VBSe3 in No. 148, T/K = 600
functional: r2SCAN+rVV10
remark: metallic, and in good metals electrons carry most of the heat; the lattice part leaves out scattering by electrons, so may be too high
lattice thermal conductivity (a): 4.4 W/(m K)
lattice thermal conductivity (b): 4.4 W/(m K)
lattice thermal conductivity (c): 0.92 W/(m K)